Computed values

When RbLuHf2O6 [Ima2] is calculated with r2SCAN+rVV10, the formation energy from the elements is -3.52 eV atom⁻¹. When Cr3V2O10 [P42/mnm] is calculated with r2SCAN+U, the formation energy from the elements is -2.27 eV atom⁻¹. When SmMg3Rh2Hg2 [P4/mmm] is calculated with r2SCAN meta-GGA, the formation energy from the elements is -0.45 eV atom⁻¹. When Na2Cd4S5 [R3m] is calculated with r2SCANh, the formation energy from the elements is -0.92 eV atom⁻¹. When SrCuScS3 [P2_1/m] is calculated with HSEsol, the formation energy from the elements is -1.85 eV atom⁻¹. We ran r2SCAN meta-GGA on KOsMoBr6 [P3m1] and found that its formation energy from the elements is -0.69 eV atom⁻¹. When LiFeF4 [P2_1/c] is calculated with r2SCAN+U, the formation energy from the elements is -2.82 eV atom⁻¹. We ran r2SCAN meta-GGA on barium vanadium trisulfide [P2_1/c] and found that its formation energy from the elements is -1.54 eV atom⁻¹. We ran r2SCAN+rVV10 on Tl2AgSbS4 [C2/c] and found that its formation energy from the elements is -0.26 eV atom⁻¹. We ran r2SCAN+rVV10 on Rb2CeBr6 [C2/c] (without spin polarization) and found that its formation energy from the elements is -1.91 eV atom⁻¹. We ran HSE06 hybrid DFT on MnBO3 [R-3] and found that its formation energy from the elements is -2.15 eV atom⁻¹. When LiPd2Sn [Fm-3m] is calculated with r2SCAN meta-GGA, the formation energy from the elements is -0.64 eV atom⁻¹. We ran r2SCAN+U on CrNbTcO6 [P4_2nm] and found that its formation energy from the elements is -2.41 eV atom⁻¹. When Hg9Cd [R32] is calculated with r2SCAN meta-GGA, the formation energy from the elements is 0.02 eV atom⁻¹. When CsAl2F7 [Cmcm] is calculated with r2SCAN+rVV10, the formation energy from the elements is -3.77 eV atom⁻¹. When Bi2Sn2Se2S3 [Pnma] is calculated with r2SCAN+rVV10, the formation energy from the elements is -0.43 eV atom⁻¹.